Simulation summary

Calculations on Ta3CoNi2Si3 [P3m1] with DFT-LDA yield a calculated band gap of 0.0 eV. Calculations on rhombohedral Ga7P2N4Sb [R3m] with hybrid DFT (HSE06) yield a density of states within about 0.4 eV of the Fermi level of 0.097 states/eV per atom. Calculations on AgHgCdSiS4 [I-4] with DFT (PBEsol) yield a volume of 23 Å³ per atom. Calculations on orthorhombic Ru2VO6 [Cmmm] with SevenNet-l3i5 (machine-learned potential) (remark: doubtful: it relaxed to a cell whose proportions differ from the given one's by over 8%) yield an elastic Debye temperature of 498.0 K. Calculations on rhombohedral Ir4As4TeS3 [R3] with MS-B86bl yield a volume of 17 Å³ per atom. Calculations on orthorhombic Mg2Cd3SeSTe3 [C222_1] with DFT (r2SCAN) yield a hole mass (harmonic mean over directions) of 0.396 m_e. With DFT (PBEsol), we obtain for Ag2CdZn3Ga2S8 [P1] (at 6 GPa) a hole mass (harmonic mean over directions) of 0.454 m_e. With BEEF-vdW, we obtain for hexagonal Ta2Nb2MoP5 [P-6m2] (uniaxial [11-20] strain of -0.75%) a density of states within about 0.4 eV of the Fermi level of 0.313 states/eV per atom.